DFT results

Sc3NbPd12 (P4/mmm, No. 123), neutral Sc-on-Pd antisite (site 1 of 5), relative to the pure elements, supercell of 32 atoms
functional: r2SCAN
formation energy: 1.11 eV

FeSi2 (P4/mmm, No. 123), Si-site Sb, 1 of 36 replaced
functional: optB88-vdW
density of states within about 0.4 eV of the Fermi level: 0.463 states/eV per atom

Mo6GaSi (Pm-3, No. 200), Si-site In, 1 of 4 replaced
functional: MACE-MPA-0 (machine-learned potential)
substitution energy: 1.85 eV

NiAu4Cu5 (P4/mmm, No. 123), (110) face, 4.1 Å thick layer
functional: r2SCAN+rVV10
work function: 5.16 eV

Pd5AuCu2 (I4/mmm, No. 139)
functional: optB88-vdW
density of states within about 0.4 eV of the Fermi level: 0.859 states/eV per atom

ordered Ba2.5Sr2.5Mg (C2/m, No. 12), Sr-site Na (13-fold site), 1 of 15 replaced
functional: PET-MAD-S 1.6 (machine-learned potential)
substitution energy: 0.19 eV

MgIrGe (P-62m, No. 189), (10-10) face, 17.1 Å thick layer
functional: r2SCAN
mean distance to the nearest neighbour: 2.547 Å
distance between the film's outermost nuclei: 16.11 Å
shortest distance between two atoms: 2.430 Å

W2SnS5Te (Cm, No. 8), freestanding sheet, 2 ML
functional: MS-PBEl
remark: doubtful
electron affinity: 5.31 eV